compound; symmetry; system; theory; remark; result
tetragonal yttrium palladium antimonide YPd4Sb2; P4_2/mnm; neutral missing Pd atom (v_Pd), 28-atom cell; DFT (r2SCAN); -; "average nearest-neighbor outward relaxation at the defect site -0.069 Å; maximum host-atom displacement 0.168 Å"
orthorhombic intermetallic CaCuSn; Pnma; neutral Sn on the Ca site (Sn_Ca), 24-atom cell; DFT (r2SCAN); -; "average nearest-neighbor outward relaxation at the defect site -0.005 Å; maximum host-atom displacement 0.075 Å"
monoclinic bismuth telluride BiTe2; C2/m; neutral missing Te atom (v_Te) (site 1 of 4), 36-atom cell; r2SCAN+D3(BJ); -; "average nearest-neighbor outward relaxation at the defect site -0.196 Å; maximum host-atom displacement 0.628 Å"
Pt2GeSi; P21/m; neutral Si-on-Pt antisite (site 2 of 2), 32-atom cell; DFT (r2SCAN); -; "average nearest-neighbor outward relaxation at the defect site 0.019 Å; maximum host-atom displacement 0.340 Å"
monoclinic intermetallic CaNi4Al8; C2/m; neutral missing Al atom (v_Al) (14-fold site), 26-atom cell; DFT (r2SCAN); -; "average nearest-neighbor outward relaxation at the defect site 0.007 Å; maximum host-atom displacement 0.263 Å"
tetragonal hafnium niobium tungsten nitride HfNb2WN2; P4mm; neutral W on the Hf site (W_Hf), 24-atom cell; DFT (r2SCAN); -; "average nearest-neighbor outward relaxation at the defect site -0.072 Å; maximum host-atom displacement 0.143 Å"
tetragonal Zr2Pd2Ag2InAl; P-4m2; neutral missing In atom (v_In), 32-atom cell; DFT (r2SCAN); doubtful: the result may have an error that comes from the set-up or the analysis; average nearest-neighbor outward relaxation at the defect site -0.047 Å
orthorhombic intermetallic Sc2Pd5Al; Pbam; neutral missing Pd atom (v_Pd) (next to 2 Al, 6 Pd and 4 Sc), 32-atom cell; DFT (r2SCAN); -; "average nearest-neighbor outward relaxation at the defect site -0.016 Å; maximum host-atom displacement 0.116 Å"
Sr3Bi2Se6; R-3m; neutral Se vacancy (next to 3 Bi and 3 Sr), 33-atom cell; r2SCAN+D3(BJ); -; "average nearest-neighbor outward relaxation at the defect site -0.111 Å; maximum host-atom displacement 0.279 Å"
orthorhombic indium gallium aluminum arsenide In3GaAl3As7; Imm2; neutral missing Al atom (v_Al) (site 2 of 3), 28-atom cell; DFT-PBEsol; -; "average nearest-neighbor outward relaxation at the defect site -0.221 Å; maximum host-atom displacement 0.356 Å"
orthorhombic cesium silver selenide CsAgSe4; P2_12_12_1; neutral missing Ag atom (v_Ag), 24-atom cell; DFT (r2SCAN); -; "average nearest-neighbor outward relaxation at the defect site 0.173 Å; maximum host-atom displacement 0.656 Å"
ZrPtSi; P63mc; neutral Pt vacancy, 36-atom cell; DFT (r2SCAN); -; "average nearest-neighbor outward relaxation at the defect site -0.093 Å; maximum host-atom displacement 0.248 Å"
trigonal Ga6P5Sb; P3m1; neutral missing Sb atom (v_Sb), 48-atom cell; DFT (r2SCAN); -; "average nearest-neighbor outward relaxation at the defect site -0.351 Å; maximum host-atom displacement 0.640 Å"
tetragonal HfTiNi2Cu2Ga2; P-4m2; neutral Ga on the Ti site (Ga_Ti), 32-atom cell; DFT (r2SCAN); -; "average nearest-neighbor outward relaxation at the defect site -0.055 Å; maximum host-atom displacement 0.121 Å"
Y2Se3; C2/m; neutral Y vacancy (site 1 of 3), 30-atom cell; DFT (r2SCAN); -; "average nearest-neighbor outward relaxation at the defect site 0.019 Å; maximum host-atom displacement 0.094 Å"
tetragonal lanthanum cobalt palladium carbide La2CoPdC; P4/mmm; neutral Pd on the Co site (Pd_Co), 30-atom cell; DFT (r2SCAN); -; "average nearest-neighbor outward relaxation at the defect site 0.182 Å; maximum host-atom displacement 0.184 Å"
monoclinic calcium hafnium zirconium antimonide Ca2HfZrSb4; P2/m; neutral Hf on the Ca site (Hf_Ca) (site 1 of 2), 32-atom cell; DFT (r2SCAN); -; "average nearest-neighbor outward relaxation at the defect site -0.138 Å; maximum host-atom displacement 0.148 Å"
monoclinic CsAsH; C2/m; neutral missing As atom (v_As), 54-atom cell; DFT (r2SCAN); -; "average nearest-neighbor outward relaxation at the defect site 1.140 Å; maximum host-atom displacement 1.157 Å"
tetragonal intermetallic PdCuAl2; P4/mmm; neutral Cu on the Pd site (Cu_Pd), 32-atom cell; DFT (r2SCAN); -; "average nearest-neighbor outward relaxation at the defect site -0.015 Å; maximum host-atom displacement 0.047 Å"
monoclinic intermetallic Pd4Au3In2; C2/m; neutral missing Pd atom (v_Pd) (next to 6 Au, 3 In and 3 Pd), 36-atom cell; DFT (r2SCAN); -; "average nearest-neighbor outward relaxation at the defect site -0.039 Å; maximum host-atom displacement 0.097 Å"
FeRh4CuGa2; P4/mmm; neutral Fe vacancy, 32-atom cell; DFT (r2SCAN); -; "average nearest-neighbor outward relaxation at the defect site 0.016 Å; maximum host-atom displacement 0.050 Å"
tetragonal intermetallic Sc5Pd2Au; I4/mcm; neutral missing Sc atom (v_Sc) (12-fold site), 32-atom cell; DFT (r2SCAN); -; "average nearest-neighbor outward relaxation at the defect site -0.048 Å; maximum host-atom displacement 0.411 Å"
trigonal cobalt platinum fluoride CoPtF6; P-31c; neutral missing Co atom (v_Co), 48-atom cell; DFT (r2SCAN); -; "average nearest-neighbor outward relaxation at the defect site 0.081 Å; maximum host-atom displacement 0.099 Å"
MgMn2Cl6; C2/m; neutral Cl vacancy (next to 3 Mn), 36-atom cell; r2SCAN+rVV10; not the ground state; "average nearest-neighbor outward relaxation at the defect site -0.098 Å; maximum host-atom displacement 0.153 Å"
orthorhombic intermetallic Y5Ru2Au; Fmmm; neutral missing Ru atom (v_Ru) (site 1 of 2), 32-atom cell; DFT (r2SCAN); -; "average nearest-neighbor outward relaxation at the defect site 0.044 Å; maximum host-atom displacement 0.103 Å"
rhombohedral lithium osmium hydride Li4OsH6; R-3c; neutral Os on the Li site (Os_Li) (6-fold site), 44-atom cell; DFT (r2SCAN); -; "average nearest-neighbor outward relaxation at the defect site -0.190 Å; maximum host-atom displacement 0.208 Å"
HfPdSi; P31m; neutral Pd-on-Si antisite (next to 3 Hf and 6 Pd), 27-atom cell; DFT (r2SCAN); -; "average nearest-neighbor outward relaxation at the defect site 0.053 Å; maximum host-atom displacement 0.156 Å"
monoclinic TaSn2SSe5; Cm; neutral missing Se atom (v_Se) (site 3 of 5), 27-atom cell; r2SCAN+D3(BJ); -; "average nearest-neighbor outward relaxation at the defect site 0.110 Å; maximum host-atom displacement 0.305 Å"
BiSbTe; Pnma; neutral Bi vacancy, 24-atom cell; DFT (r2SCAN); -; "average nearest-neighbor outward relaxation at the defect site 0.012 Å; maximum host-atom displacement 0.779 Å"
tetragonal intermetallic PtNi4CuAl6; P4mm; neutral missing Ni atom (v_Ni) (site 3 of 4), 24-atom cell; DFT (r2SCAN); -; "average nearest-neighbor outward relaxation at the defect site -0.054 Å; maximum host-atom displacement 0.063 Å"
trigonal In5GaP4Sb2; P3m1; neutral missing In atom (v_In) (site 3 of 5), 36-atom cell; DFT (r2SCAN); -; "average nearest-neighbor outward relaxation at the defect site -0.521 Å; maximum host-atom displacement 0.620 Å"
tetragonal lanthanum palladium silver antimonide La2Pd4AgSb3; P-4m2; neutral missing Sb atom (v_Sb) (4-fold site), 30-atom cell; DFT (r2SCAN); -; "average nearest-neighbor outward relaxation at the defect site -0.820 Å; maximum host-atom displacement 1.472 Å"